Simulation summary

formula, space group, method, ΔEf [eV atom⁻¹]
Zr2IrAuSn2, R3m, PBEsol, -0.78